Calculated properties

Crystal, Symmetry, Case, Method, Result
tetragonal Y2O2Te, "I4/mmm, no. 139", +0.8% (110) biaxial strain, DFT (PBEsol), strain energy Es 1.184 meV atom⁻¹; mean in-plane normal stress in the tension-positive convention 1.379 GPa
orthorhombic CsPbBr3, -, +1.6% uniaxial strain parallel to [010], DFT (PBEsol), "strain energy Es 0.541 meV atom⁻¹; σ (uniaxial, tension positive) 0.297 GPa"
Cs2HgClBr3, Immm, "+1% biaxial strain in the (100) plane, other dimensions held", DFT (PBEsol), strain energy Es 0.876 meV atom⁻¹; mean in-plane normal stress in the tension-positive convention 0.361 GPa
cristobalite-type AlPO4, I-4, +2.25% uniaxial strain along [100], GAM, "strain energy Es 0.595 meV atom⁻¹; σ (uniaxial, tension positive) 1.241 GPa"